DFT results

inverse Heusler Mn2RuSn; optPBE-vdW; min. optical phonon freq. at Γ (imag. as negative) 137.6 cm⁻¹
AgInRh2 (P4/mmm, No. 123), lattice fixed to that of Rh2ZnIn; HSE06; min. optical phonon freq. at Γ (imag. as negative) 161.8 cm⁻¹
Sc2ZnGeO6 (R-3); r2SCAN; min. optical phonon freq. at Γ (imag. as negative) 130.4 cm⁻¹; lattice thermal conductivity (κxx + κyy + κzz)/3 at room temperature 6.961 W/m-K; in-plane (⊥ c) lattice thermal conductivity at room temperature 6.988 W/m-K; c-axis phonon thermal conductivity κph at room temperature 6.908 W/m-K; mean phonon thermal conductivity κph at room temperature, excluding phonon-isotope scattering 7.017 W/m-K
ordered Ga0.25Al0.75As0.5P0.25Sb0.25 (Pm, No. 6), -0.5% biaxial strain parallel to (001); HSE06; min. optical phonon freq. at Γ (imag. as negative) 58.78 cm⁻¹
CCaCsFO3 (P-6m2, No. 187); PBEsol; min. optical phonon freq. at Γ (imag. as negative) -108.9 cm⁻¹; ⟨ε∞⟩ 2.697; n∞ (orientational average) 1.642; signed birefringence (nε − nω) -0.119
Co2FeSi (Fm-3m); PBEsol; min. optical phonon freq. at Γ (imag. as negative) 233.2 cm⁻¹
ScHfIrCu (F-43m); MACE-MPA-0 (machine-learned potential); min. optical phonon freq. at Γ (imag. as negative) 72.95 cm⁻¹
VW2CN2 (C2), at 5 GPa; r2SCAN; min. optical phonon freq. at Γ (imag. as negative) 223.6 cm⁻¹
MgCd3Te4 (P-4m2); r2SCAN; min. optical phonon freq. at Γ (imag. as negative) 33.38 cm⁻¹
Mg3S2Se4Zn3 (Cm, No. 8), uniaxial strain ∥ [010]: +2%, transverse dimensions constant; HSE06; min. optical phonon freq. at Γ (imag. as negative) 56.19 cm⁻¹
V5Mo (P4/mmm); PET-MAD-S 1.6 (machine-learned potential); min. optical phonon freq. at Γ (imag. as negative) 95.47 cm⁻¹
Zn2Si2P3Sb (C2); r2SCAN; min. optical phonon freq. at Γ (imag. as negative) 91.00 cm⁻¹
BiNaTe2Zr2 (R-3m, No. 166), at a pressure of 3 GPa; PET-OMAD-S (machine-learned potential) (remark: doubtful: it relaxed to a cell whose proportions differ from the given one's by over 8%); min. optical phonon freq. at Γ (imag. as negative) 71.58 cm⁻¹
Ga2NSb (Pmc21), +1.2% uniaxial strain along [100]; PBEsol; min. optical phonon freq. at Γ (imag. as negative) 36.15 cm⁻¹
Pb3SSe2SnTe (Pmm2, No. 25), ε_[100] = +2%, uniaxial; PET-OMat-S (machine-learned potential); min. optical phonon freq. at Γ (imag. as negative) -41.81 cm⁻¹
B2CaO6Si (R-3, No. 148); r2SCAN; min. optical phonon freq. at Γ (imag. as negative) 199.1 cm⁻¹; lattice thermal conductivity (κxx + κyy + κzz)/3 at room temperature 16.06 W/m-K; in-plane (⊥ c) lattice thermal conductivity at room temperature 19.27 W/m-K; c-axis phonon thermal conductivity κph at room temperature 9.641 W/m-K; mean phonon thermal conductivity κph at room temperature, excluding phonon-isotope scattering 16.31 W/m-K